Within rigid-ion Morse (force field), TiSnBa2O6 (P4/mmm) (uniaxial strain ε = +0.5% along [100]) is found to have a volume of 13 Å³ per atom.

Within GFN1-xTB (tight binding), Al3PAs2 (P3m1) (remark: without LO-TO splitting) is found to have a highest zone-center phonon of 429 cm⁻¹.

Within GGA-PBEsol, Zn2Au (I4/mmm) (uniaxial strain ε = +2.25% along [110]) is found to have a lowest optical phonon at the zone centre (negative if imaginary) of 100.1 cm⁻¹.

ZrSrN2 (R-3m) ((0001) in-plane biaxial strain of -2.4%) was studied in PET-MAD-S 1.6 (machine-learned potential), where its energy relative to the unstrained cell equals 20.41 meV/atom and its mean in-plane stress, positive in tension equals -9.723 GPa.